DFT results

Q: What does r2SCAN+U shifted to the HSE06 gap give for Na2CuVF7 (Pnma, #62)?
A: The refractive index at 589 nm (along a) is 1.56, the refractive index at 589 nm (along b) is 1.57 and the refractive index at 589 nm (along c) is 1.49.

Q: What does r2SCAN shifted to the HSE06 gap give for CaCuTeF (P4/nmm)?
A: The refractive index at 589 nm (across c) is 2.85 and the refractive index at 589 nm (along c) is 2.70.

Q: What does r2SCAN shifted to the HSE06 gap give for Pd2P2O7 (C2/c, #15)?
A: The refractive index at 589 nm (perpendicular to the ab plane) is 1.96, the refractive index at 589 nm (along b) is 1.99 and the refractive index at 589 nm (along a) is 2.13.

Q: What does r2SCAN shifted to the HSE06 gap give for YTaRh2Sb2 (Pmn21)?
A: The refractive index at 589 nm (along a) is 5.07, the refractive index at 589 nm (along b) is 5.32 and the refractive index at 589 nm (along c) is 5.15.

Task: estimate the r2SCAN shifted to the HSE06 gap result for RbNpGeO5 (C2/c).
Answer: refractive index at 589 nm (at 14° from a) 1.88, refractive index at 589 nm (at 5° from b) 1.90 and refractive index at 589 nm (at 12° from c) 1.97

Task: estimate the r2SCAN shifted to the HSE06 gap result for KMg4AsP2 (P4/mmm, #123).
Answer: refractive index at 589 nm (across c) 2.82 and refractive index at 589 nm (along c) 2.77

Task: estimate the r2SCAN shifted to the HSE06 gap + SOC result for BiSnF7 (P2_1/c, #14).
Answer: refractive index at 589 nm (perpendicular to the ab plane) 1.63, refractive index at 589 nm (along b) 1.63 and refractive index at 589 nm (along a) 1.65

Task: estimate the r2SCAN shifted to the HSE06 gap result for Lu2(CN2)3 (R-3c, #167).
Answer: refractive index at 589 nm (across c) 1.74 and refractive index at 589 nm (along c) 2.38

Q: What does r2SCAN+U shifted to the HSE06 gap give for Cr2P3TeO12 (Cc)?
A: The refractive index at 589 nm (along b) is 1.90, the refractive index at 589 nm (along a) is 1.95 and the refractive index at 589 nm (perpendicular to the ab plane) is 2.14.

Q: What does r2SCAN+rVV10 shifted to the HSE06 gap give for SrGaBrCl2 (P2_1/m, #11)?
A: The refractive index at 589 nm (along b) is 1.86, the refractive index at 589 nm (at 3° from a) is 1.86 and the refractive index at 589 nm (nearly perpendicular to the ab plane) is 1.89.

Q: What does r2SCAN+rVV10 shifted to the HSE06 gap give for TlHgBr2F (P2_1/m, #11)?
A: The refractive index at 589 nm (at 24° from c) is 2.18, the refractive index at 589 nm (at 41° from a) is 2.19 and the refractive index at 589 nm (along b) is 2.24.

Task: estimate the r2SCAN shifted to the HSE06 gap result for AgCu6VMo5O24 (P1, #1).
Answer: refractive index at 589 nm (at 47° from c) 2.18, refractive index at 589 nm (at 42° from a) 2.30 and refractive index at 589 nm (at 28° from b) 2.35

Q: What does r2SCAN+rVV10 shifted to the HSE06 gap give for K6NbTlAs4 (Pnma, #62)?
A: The refractive index at 589 nm (along a) is 3.65, the refractive index at 589 nm (along b) is 3.14 and the refractive index at 589 nm (along c) is 3.98.

Task: estimate the r2SCAN+U shifted to the HSE06 gap result for RbNiVO4 (R-3, #148).
Answer: refractive index at 589 nm (across c) 1.95 and refractive index at 589 nm (along c) 1.96

Q: What does r2SCAN shifted to the HSE06 gap + SOC give for Na2PtC2 (P-3m1, #164)?
A: The refractive index at 589 nm (across c) is 2.38 and the refractive index at 589 nm (along c) is 3.21.

Task: estimate the r2SCAN shifted to the HSE06 gap result for Y(OH)2F (P21/m).
Answer: refractive index at 589 nm (at 54° from c) 1.67, refractive index at 589 nm (at 25° from a) 1.68 and refractive index at 589 nm (along b) 1.68